| Compound | Symmetry | experiment | Theory | Result |
|---|---|---|---|---|
| Gd2W3O12 | C2/c | density 7470 kg/m³ | r2SCAN | shear modulus 37.2 GPa; Young's modulus 95.9 GPa; Poisson ratio 0.29; density 7.44 g/cm³; hydrostatic bulk modulus 75.4 GPa; universal anisotropy index 0.51 |
| NiTiSnSe3 | P21/m | - | HSE06 | calculated least direct gap 0.26 eV; calculated band gap with spin-orbit coupling 0.21 eV; calculated least direct gap with spin-orbit coupling 0.25 eV |
| Sc3CSe2 | Immm | - | r2SCAN | mean Bader charge (Sc) 1.68 e; mean Bader charge (C) -2.24 e; mean Bader charge (Se) -1.41 e |
| ErPtF7 | P21/c | - | r2SCAN | elastic constant (C11) 108 GPa; elastic constant (C12) 31.5 GPa; elastic constant (C13) 53.9 GPa; elastic constant (C22) 77.7 GPa; elastic constant (C23) 52.4 GPa; elastic constant (C33) 116 GPa |
| Cs7Ni4F15 | P21/c | - | r²SCAN+U | mean Bader basin volume (Cs) 33.5 Å³; mean Bader basin volume (Ni) 8.8 Å³; mean Bader basin volume (F) 14.4 Å³ |
| PaU2O8 | Pmma | - | r²SCAN shifted to the HSE06 gap | refractive index at 589 nm (along a) 2.13; refractive index at 589 nm (along b) 2.23; refractive index at 589 nm (along c) 2.32 |
| K3NdAs2S8 | C2/c | - | r²SCAN+rVV10 | bulk modulus 19 GPa |
| Sc2Mn2Co15 | R-3m | - | r2SCAN | nearest neighbours (Co–Co) 2.35 Å; nearest neighbours (Mn–Co) 2.48 Å; nearest neighbours (Sc–Co) 2.76 Å |